Compound, System, Functional, Remark, Result
F at the Σ3 (111)[1-10] symmetric tilt grain boundary in fcc Al, one solute atom per 0.83 nm², DFT-r2SCAN, only its sign was checked against measurements, Rice-Wang change in the work of separation per solute atom (negative if embrittling) (solute at its most stable site on either fracture surface) -1.59 eV; change in the work of separation per area (solute at its most stable site on either fracture surface) -0.31 J/m²
Re at the Cu Σ3 (112)[11̄0] symmetric tilt GB (fcc), one solute atom per 0.63 nm², DFT-PBEsol, only its sign in r2SCAN was checked against measurements, Rice-Wang change in the work of separation per solute atom (negative if embrittling) (solute at its most stable site on either fracture surface) 0.12 eV
"Nb at the Rh/TaN coincidence phase boundary, (111) plane of Rh against the Ta-terminated (0001) plane of WC-type TaN", "one solute atom per 1.00 nm², matched at 16:13 surface cells, rotated by 13.9°, TaN strained by 1.5% and 1.5%", DFT-r2SCAN, "this method missed its lab check; an idealized interface, with no sites tried inside the TaN; the host has moments that may be an artifact; the conductor would break within itself first", Rice-Wang change in the work of separation per solute atom (negative if embrittling) (solute on the Rh fracture surface) -0.49 eV; change in the work of separation per area (solute on the Rh fracture surface) -0.08 J/m²
F at the coincidence interface of Ru(0001) with TiN(001), "one solute atom per 1.01 nm², matched at 16:11 surface cells, rotated by 4.3°, TiN strained by 3.1% and -0.2%", DFT-PBEsol, "the same calculation in r2SCAN missed its lab check; an idealized interface, with no sites tried inside the TiN", Rice-Wang change in the work of separation per solute atom (negative if embrittling) (solute on the TiN fracture surface) -2.76 eV
Cu_Si substitution at the CSL Σ5 (210)[001] symmetric tilt boundary in CaF2-structured NiSi₂, one solute atom per 1.30 nm², RPBE, "not checked against measurements; the fracture surfaces are metastable; a lower, rearranged form isn't counted; the cut leaves faces that lie above the crystal's plain ones", Rice-Wang change in the work of separation per solute atom (negative if embrittling) (solute at its most stable site on either fracture surface) 0.29 eV
Mn substituting for Si at the tetragonal WSi₂(110)/Ti-terminated TiN(111) coincidence interface, "one solute atom per 0.71 nm², matched at 4:9 surface cells, rotated by 0.2°, TiN strained by 1.2% and 0.4%", DFT-PBEsol, "the same calculation in r2SCAN missed its lab check; an idealized interface, with no sites tried inside the TiN; the conductor would break within itself first", Rice-Wang change in the work of separation per solute atom (negative if embrittling) (solute on the TiN fracture surface) 1.66 eV
bcc Mo Σ5 (210)[001] symmetrical tilt grain boundary with La impurity, one solute atom per 0.89 nm², RPBE, only its sign in r2SCAN was checked against measurements, Rice-Wang change in the work of separation per solute atom (negative if embrittling) (solute at its most stable site on either fracture surface) -3.15 eV
substitutional S on the Ni site at the coincidence-site interface of Si-terminated NiSi₂(111) and Si-terminated 3C-SiC(111), "one solute atom per 1.13 nm², matched at 9:13 surface cells, rotated by 13.9°, SiC strained by 2.9% and 2.9%", DFT-r2SCAN, "this method missed its lab check; an idealized interface, with no sites tried inside the SiC; the conductor would break within itself first", Rice-Wang change in the work of separation per solute atom (negative if embrittling) (solute on the NiSi2 fracture surface) -1.59 eV; change in the work of separation per area (solute on the NiSi2 fracture surface) -0.23 J/m²